Calculated properties

Compound	Symmetry	Method	Result	measured
CsKSn2F6	R3	r2SCAN+rVV10	volumetric mass density 4.18 g/cm^3; cohesive energy per atom 4.09 eV atom⁻¹	-
orthorhombic YO(NO3)	#59	r2SCAN+D4	volumetric mass density 4.01 g/cm^3; energy relative to the most stable decomposition products 72 meV/atom	-
trigonal LiMgIn	#156	r2SCAN	volumetric mass density 3.91 g/cm^3; cohesive energy per atom 2.12 eV atom⁻¹; total density of states (TDOS) at EF 0.246 per eV per atom	-
tetragonal Na4Cu2OTe2	#139	r2SCAN	volumetric mass density 2.63 g/cm^3; energy relative to the most stable decomposition products 371 meV/atom; cohesive energy per atom 2.78 eV atom⁻¹	-
cubic Li2ThF6	#225	r2SCAN	volumetric mass density 6.24 g/cm^3; energy relative to the most stable decomposition products 200 meV/atom; cohesive energy per atom 5.29 eV atom⁻¹	-
huntite-type YAl3(BO3)4	-	r2SCAN+rVV10	volumetric mass density 3.76 g/cm^3; energy relative to the most stable decomposition products -16 meV/atom; cohesive energy per atom 6.88 eV atom⁻¹	density 3.72 g/cm³ (huntite type, single crystal)
rhombohedral RbScP2O7	#160	PBEsol	volumetric mass density 3.05 g/cm^3	-
ZnAl2O4 spinel	Fd-3m	r2SCAN	volumetric mass density 4.62 g/cm^3; energy relative to the most stable decomposition products -66 meV/atom; cohesive energy per atom 5.76 eV atom⁻¹	density 4.59 g/cm³ (spinel, X-ray density)